Calculated properties

- cubic ordered ScGa0.5Al0.5 (Fm-3m), spin-orbit: if heavy: r²SCAN minimum over directions of the phonon-limited resistivity ρ at 300 K (r2SCAN, with SOC correction if any) 19.84 μΩ cm, ratio of worst-direction to best-direction resistivity in r2SCAN, after any SOC correction 1.00, ρph(77 K) from Ziman's resistivity formula 3.43 μΩ cm, r2SCAN phonon-limited temperature coefficient of resistivity α at 300 K with any correction for spin-orbit coupling 0.361 % per K, τ_Drude (300 K, r2SCAN, SOC-corrected where applicable) 18.0 fs, ħω_p (r2SCAN, incl. any SOC correction) 3.70 eV
- tetragonal Mg3Rh4Al intermetallic (I4_1/amd): r²SCAN minimum over directions of the phonon-limited resistivity ρ at 300 K (r2SCAN, with SOC correction if any) 5.26 μΩ cm
- hexagonal titanium indium carbide Ti4InC3 (P6_3/mmc), spin-orbit: if heavy: r²SCAN minimum over directions of the phonon-limited resistivity ρ at 300 K (r2SCAN, with SOC correction if any) 14.23 μΩ cm, ratio of worst-direction to best-direction resistivity in r2SCAN, after any SOC correction 4.00, phonon-limited resistivity at 77 K from the Ziman formula (r2SCAN, including any spin-orbit correction) 1.47 μΩ cm, r2SCAN phonon-limited temperature coefficient of resistivity α at 300 K with any correction for spin-orbit coupling 0.456 % per K, τ_Drude (300 K, r2SCAN, SOC-corrected where applicable) 29.6 fs, ħω_p (r2SCAN, incl. any SOC correction) 2.95 eV
- MoSi2-type Zr2Pd (I4/mmm), spin-orbit: if heavy: r²SCAN minimum over directions of the phonon-limited resistivity ρ at 300 K (r2SCAN, with SOC correction if any) 19.67 μΩ cm, ratio of worst-direction to best-direction resistivity in r2SCAN, after any SOC correction 1.18, ρph(77 K) from Ziman's resistivity formula 3.91 μΩ cm, r2SCAN phonon-limited temperature coefficient of resistivity α at 300 K with any correction for spin-orbit coupling 0.351 % per K, τ_Drude (300 K, r2SCAN, SOC-corrected where applicable) 11.3 fs, ħω_p (r2SCAN, incl. any SOC correction) 4.58 eV